Computed values

formula  system  theory  remark  shift in the O K-edge absorption threshold with respect to the same atom without the defect [eV]  defect-induced shift of the same atom's O K-edge absorption centroid [eV]
amorphous oxide of In and Ga in the atomic ratio 2:1  O atom (of a hydroxyl; neighbours In at 2.22 Å (which has 5 O), Ga at 2.22 Å (6 O), In at 2.43 Å (6 O); H at 0.971 Å; 0.97 Å from the defect) at interstitial H (charge +1; as a hydroxyl; nearest metals In at 2.6 Å, Ga at 2.6 Å, In at 2.7 Å, In at 2.8 Å and In at 3.5 Å)  LAK with a full core hole on r2SCAN geometries  such values missed their lab check; a learned potential made the glass  1.71  0.62
amorphous oxide of Ga and Zn in the atomic ratio 1:1  O atom (of a hydroxyl; neighbours Ga at 1.88 Å (which has 5 O), Zn at 2.12 Å (4 O); H at 0.970 Å; 0.97 Å from the defect) at interstitial H (charge +1; as a hydroxyl; nearest metals Ga at 2.4 Å, Zn at 2.7 Å, Ga at 2.8 Å, Zn at 2.8 Å and Ga at 3.4 Å)  r2SCAN with half a core hole  such values missed their lab check; a learned potential made the glass  2.23  1.07